DFT results

compound	space group	case	functional	remark	density of states within about 0.2 eV of the Fermi energy [states/eV per atom]
Bi	-	(112̄0)-oriented film, slab thickness of about 9 Å	PBE	doubtful	0.242
TaHfC₂	P4/mmm, no. 123	(110) surface plane, 6.8 Å thick	LDA	-	0.275